Calculated properties

LaCuF$_5$ (space group C2/c, no. 15) by r2SCAN+U → La-site V$_{zz}$ -2.71 ×10²¹ V/m², asymmetry parameter of the electric field gradient at La 0.26, magnitude of e²qQ/h at the La site 13.5 MHz, highest nuclear quadrupole resonance frequency of lanthanum 2.87 MHz, Cu-site V$_{zz}$ 24.7 ×10²¹ V/m², asymmetry parameter of the electric field gradient at Cu 0.50
Pd12PtZn3 (space group P4/mmm) by r2SCAN → ⟨ε$_2$^inter⟩ (800–2500 nm) 51
K$_3$Na$_2$ZnF$_9$ (space group P$\bar{3}$m1, no. 164) by HSE06 → calculated E$_g$ 0.00 eV
Ca$_2$Rh$_3$Al$_9$ (space group Cmcm, no. 63) by r2SCAN → minimum rhodium–aluminum bond distance d$_{min}$ 2.54 Å, minimum calcium–aluminum bond distance d$_{min}$ 3.05 Å
SrPdBi (space group P6$_3$/mmc, no. 194) by r2SCAN+rVV10 → site-projected magnetic moment of Pd 0.06 Bohr magnetons
Cs3TlO2 (space group Pmmn) by r2SCAN+rVV10 shifted to the HSE06 gap → refractive index n along [100] at λ = 589 nm 1.49, refractive index n$_b$ at 589 nm 2.24, index of refraction for c-polarized light (589 nm) 2.18
C$_{12}$H$_{21}$NO (space group P$\bar{1}$, no. 2) by r2SCAN+rVV10 → m$_e$* 3.60 mₑ
Sc2Pt2Ga (space group C2/c) by r2SCAN → Sc-site V$_{zz}$ 1.71 ×10²¹ V/m², asymmetry parameter of the electric field gradient at Sc 0.75, magnitude of e²qQ/h at the Sc site 9.11 MHz, highest nuclear quadrupole resonance frequency of scandium 1.83 MHz, Ga-site V$_{zz}$ -4.57 ×10²¹ V/m², asymmetry parameter of the electric field gradient at Ga 0.02
La$_2$GeS$_5$ (space group Pbam, no. 55) by r2SCAN → occupation n_5d per La atom 1.8, occupation n_4f per La atom 0.2, centre of gravity of the occupied La 4f states with respect to the Fermi energy -2.09 eV, occupation n_4s per Ge atom 1.3, centre of gravity of the occupied Ge 4s states with respect to the Fermi energy -9.15 eV, occupation n_4p per Ge atom 2.1
LaNiGa11 (space group C2/m) by r2SCAN → L* 89, CIE a* 1, b* value 0.00, C*$_{ab}$ 1
CaHf2Zn9 (space group R-3m) by r2SCAN → site-projected magnetic moment of Hf 0.39 Bohr magnetons
Sr$_2$LaIn$_3$ (space group Cmmm, no. 65) by r2SCAN → L* 83, CIE a* 1, b* value 2, C*$_{ab}$ 2
V$_8$Rh (space group I4/mmm, no. 139) by r2SCAN → Rh-site V$_{zz}$ 8.40 ×10²¹ V/m², asymmetry parameter of the electric field gradient at Rh 0.00
Sr$_5$As$_3$ (space group P6$_3$/mcm, no. 193) by r2SCAN+rVV10 → mean atomic volume 31.3 Å3/atom
Au$_2$SiS$_3$ (space group Pnnm, no. 58) by r2SCAN → non-SOC r2SCAN band gap 1.49 eV
W$_2$MoTe$_4$Se$_2$ (space group P3m1, no. 156) by r2SCAN+rVV10 → occupation n_5d per W atom 5.1, VBM-referenced center of mass of the occupied W 5d partial DOS -2.89 eV, occupation n_4d per Mo atom 5.5, VBM-referenced center of mass of the occupied Mo 4d partial DOS -2.36 eV, occupation n_5s per Te atom 1.8, VBM-referenced center of mass of the occupied Te 5s partial DOS -11.38 eV